{"compound": "WBaSe4", "space_group": "No. 88", "method": "B3LYP", "calculated band gap [eV]": 2.04}
{"compound": "ordered CuIn0.5Ga0.5", "space_group": "No. 123", "method": "HSE12s", "calculated band gap [eV]": 0.00}